Calculated properties

1. bare, unpassivated (100) TiN, C atom (in C5H5; bonded to H and 2 C, and to Ti of the surface; one of 2 alike) of the adsorbed product of the step RuCp2 → Ru(C5H5)* + C5H5*, coverage 0.86 per nm²: RPBE ΔSCF on r2SCAN+rVV10 geometries (remark: its lab check passed, but had no case like this; the product may have lower forms) C 1s binding energy (referenced to the Fermi level, calibrated to one measured line) 284.36 eV
2. amorphous HfO2 with 6.7 OH per nm², C atom (bonded to H and 2 N; C-N 1.33 to 1.35 Å) of intact adsorbed 1,2,4-triazole, coverage 0.84 per nm²: r2SCAN ΔSCF on r2SCAN+rVV10 geometries (remark: its lab check passed, but had no case like this; one small patch, and a learned potential made the glass; less sure, as electrons probably drifted into a level that the hole pulls down) C 1s XPS binding energy referred to the vacuum level of the surface before adsorption and calibrated to a single measured peak 291.26 eV
3. OH-terminated amorphous SiO$_{2}$ (4.1 OH nm⁻²), C atom (in C8H11O2Si; bonded to 3 H and O; one of 2 alike) of the adsorbed product of the step O-H* + SiPh(OMe)3 → O-SiPh(OMe)2* + MeOH, coverage 0.69 per nm²: PBEsol ΔSCF on r2SCAN+rVV10 geometries (remark: its lab check passed, but had no case like this; one small patch, and a learned potential made the glass; the surface is metastable, as it has a lower form; the product may have lower forms) C 1s XPS binding energy referred to the vacuum level of the surface before adsorption and calibrated to a single measured peak 292.32 eV
4. bare, unpassivated (110) RuAl, C atom (bonded to O and 2 C, and to Ru of the surface) of intact adsorbed acetone, coverage 1.00 per nm²: r2SCAN ΔSCF on r2SCAN+rVV10 geometries (remark: its lab check passed, but had no case like this) C 1s binding energy (referenced to the Fermi level, calibrated to one measured line) 285.35 eV